Calculations on interstitial H near the interface of SiO2 with Al0.25Ga0.75N of either polarity (SiO2/Al0.25Ga0.75N(000-1) (N face) interface 2, 2.6 Å into the Al0.25Ga0.75N, 1 N bonded at q = +1, 3 Al bonded at q = -1) with HSE06 hybrid DFT (remark: one site in one model; its depth differs with its charge; this method missed its lab check) yield an Et − Ev (+1/-1), Al0.25Ga0.75N of 3.12 eV, a distance below the Al0.25Ga0.75N CBM of the Fermi level at which charge states +1 and -1 have equal formation energy of 0.60 eV, a (+1/-1) charge transition level above the VBM of amorphous SiO2 of 4.03 eV and an Ec − E(+1/-1), amorphous SiO2 of 3.44 eV.
With HSE06 hybrid DFT, we obtain for N vacancy close to the Al0.25Ga0.75N(0001)/Al2O3 interface (depth 1.5 Å in the Al0.25Ga0.75N, Ga-polar (0001) face against Al2O3, interface 1) (remark: one site in one model; the defect moves or rebonds away from this site; includes a wider rearrangement of the stack; a lower state of another sort isn't counted; an unsure charge correction; this method missed its lab check) an Et − Ev (+3/+1), Al0.25Ga0.75N of 1.94 eV.